Task: estimate the GGA-PBE result for AlInPSb (space group R3m) (uniaxially strained by +1% along [11$\bar{2}$0]).
Answer: lattice constant a 4.315 Å, lattice constant c 20.96 Å, density 4.311 g/cm³, mean distance to the nearest neighbour 2.510 Å, shortest distance from In to its first shell of neighbours 2.624 Å and longest distance from In to its first shell of neighbours 2.859 Å

Q: What does SCAN give for HfW2NbC4 (space group Pmm2)?
A: The density of states within about 0.2 eV of the Fermi level is 0.533 states/eV per atom.